- CH2CO adsorbed on the Ir(100) surface: rev-vdW-DF2 adsorption zero-point energy difference, adsorbed minus free state 0.1 eV, net charge of the adsorbed species by Bader analysis -0.58 e, ΔΦ_ads at an area of 1.19 nm² per adsorbate -0.31 eV, largest harmonic frequency of the adsorbed species 3120 cm-1